Computed values

* lanthanum copper platinum oxide La₂CuPtO₆ (#11): r²SCAN volume 12.6 Å³/atom